{"compound": "cubic MnRhPtGa", "space_group": "F-43m", "method": "GGA-PBEsol", "remark": "doubtful: the cell is unstable against strain in DFT", "elastic tensor component C11 [GPa]": 151.3, "elastic tensor component C12 [GPa]": 236.8, "elastic tensor component C44 [GPa]": 108.3}
{"compound": "rhombohedral RbMgAs3O6", "space_group": "R3", "method": "MACE-MPA-0 (machine-learned potential)", "elastic tensor component C11 [GPa]": 12.17, "elastic tensor component C12 [GPa]": 4.27, "elastic tensor component C13 [GPa]": 4.71, "elastic tensor component C33 [GPa]": 55.88, "elastic tensor component C44 [GPa]": 1.56}
{"compound": "cubic AuBiIn", "space_group": "F-43m", "method": "PET-OMat-S (machine-learned potential)", "elastic tensor component C11 [GPa]": 63.23, "elastic tensor component C12 [GPa]": 61.73, "elastic tensor component C44 [GPa]": -4.57}
{"compound": "WZrTa2Ge2", "space_group": "I4mm", "method": "PET-MAD-S 1.6 (machine-learned potential)", "remark": "doubtful: the cell is unstable against strain in DFT", "elastic tensor component C11 [GPa]": 137.8, "elastic tensor component C12 [GPa]": 204.0, "elastic tensor component C13 [GPa]": 108.5, "elastic tensor component C33 [GPa]": 346.1, "elastic tensor component C44 [GPa]": 54.56}
{"compound": "trigonal Pb4SSeTe2", "space_group": "P3m1", "method": "SevenNet-l3i5 (machine-learned potential)", "elastic tensor component C11 [GPa]": 35.11, "elastic tensor component C12 [GPa]": 42.32, "elastic tensor component C13 [GPa]": 9.46, "elastic tensor component C33 [GPa]": 62.39, "elastic tensor component C44 [GPa]": 9.31}
{"compound": "rhombohedral InAl4NAs4", "space_group": "R3m", "method": "GGA-PBEsol", "remark": "doubtful: the cell is unstable against strain in DFT", "elastic tensor component C11 [GPa]": -330.8, "elastic tensor component C12 [GPa]": 499.3, "elastic tensor component C13 [GPa]": 46.84, "elastic tensor component C33 [GPa]": 157.9, "elastic tensor component C44 [GPa]": -5.32}
{"compound": "tetragonal PtNi2Si3", "space_group": "P4/mmm", "method": "PET-OMat-S (machine-learned potential)", "elastic tensor component C11 [GPa]": 188.3, "elastic tensor component C12 [GPa]": 150.2, "elastic tensor component C13 [GPa]": 165.7, "elastic tensor component C33 [GPa]": 182.1, "elastic tensor component C44 [GPa]": -59.25}
{"compound": "tetragonal LaTaO4", "space_group": "I4_1/a", "method": "r²SCAN", "elastic tensor component C11 [GPa]": 193.1, "elastic tensor component C12 [GPa]": 128.2, "elastic tensor component C13 [GPa]": 71.17, "elastic tensor component C33 [GPa]": 166.2, "elastic tensor component C44 [GPa]": 33.98}
{"compound": "tetragonal Co2STe", "space_group": "P-4m2", "method": "PET-OMat-S (machine-learned potential)", "remark": "doubtful: the cell is unstable against strain in DFT", "elastic tensor component C11 [GPa]": 134.9, "elastic tensor component C12 [GPa]": 113.3, "elastic tensor component C13 [GPa]": 83.11, "elastic tensor component C33 [GPa]": 87.83, "elastic tensor component C44 [GPa]": -1.97}
{"compound": "SrAg2Te2", "space_group": "P-3m1", "method": "DFT-LDA", "remark": "doubtful: the cell is unstable against strain in DFT", "elastic tensor component C11 [GPa]": 75.87, "elastic tensor component C12 [GPa]": 47.04, "elastic tensor component C13 [GPa]": 39.55, "elastic tensor component C33 [GPa]": 74.72, "elastic tensor component C44 [GPa]": -34.51}
{"compound": "Ag2InBO4", "space_group": "I-4", "method": "GGA-PBEsol", "remark": "doubtful: the cell is unstable against strain in DFT", "elastic tensor component C11 [GPa]": 148.7, "elastic tensor component C12 [GPa]": 139.1, "elastic tensor component C13 [GPa]": 122.9, "elastic tensor component C33 [GPa]": 153.1, "elastic tensor component C44 [GPa]": -268.6}
{"compound": "rhombohedral ZnIn4Sb4S", "space_group": "R3m", "method": "GGA-PBEsol", "remark": "doubtful: the cell is unstable against strain in DFT", "elastic tensor component C11 [GPa]": 42.77, "elastic tensor component C12 [GPa]": 60.79, "elastic tensor component C13 [GPa]": 26.57, "elastic tensor component C33 [GPa]": 82.31, "elastic tensor component C44 [GPa]": 16.35}